transition-state theory on optB88-vdW//r2SCAN+rVV10 (no better than guessing on published processes) run on bare Mo(110) versus 4H-SiC(0001), with one H on each top Si atom, initial uptake of MoO2Cl2 after the inhibitor aniline (100 Pa; a full layer wherever it stays), 10 Pa precursor partial pressure (remark: r2SCAN+rVV10 missed its lab check on sticking probabilities; first steps on ideal surfaces, not a film's selectivity; the limits are for a further step that takes 1 s or no time; this approach missed its lab check on selectivity; uptake on Mo(110) may be too high) finished: lower limit of log10 of the uptake rate on Mo(110) over that on H-terminated SiC (250 °C) = 2.3, lower limit of log10 of the uptake rate on Mo(110) over that on H-terminated SiC (400 °C) = 1.6, lower limit of log10 of the uptake rate on Mo(110) over that on H-terminated SiC (550 °C) = 1.2, upper limit of log10 of the uptake rate on Mo(110) over that on H-terminated SiC (250 °C) = 11.8, upper limit of log10 of the uptake rate on Mo(110) over that on H-terminated SiC (400 °C) = 10.5, upper limit of log10 of the uptake rate on Mo(110) over that on H-terminated SiC (550 °C) = 10.8